Computed values

A surface Ru atom (bonded to 9 Ru, and to 2 C of the adsorbate; 0.1 Å above the adsorbate-free surface's top heavy atom) beside intact adsorbed hexafluoroacetylacetone (enol) on bare Ru(0001) (coverage 0.99 per nm²) was studied in r2SCAN ΔSCF on r2SCAN+rVV10 geometries (remark: its lab check passed, but had no case like this), where its core-level Ru 3d5/2 binding energy (from the Fermi level, calibrated to one measured line) equals 279.70 eV, its core-level Ru 3d5/2 binding-energy shift (relative to the substrate's own line) equals -0.30 eV, its initial-state part of the Ru 3d5/2 shift (relative to the substrate's own line) equals -0.37 eV and its final-state (screening) part of the Ru 3d5/2 shift (relative to the substrate's own line) equals 0.07 eV.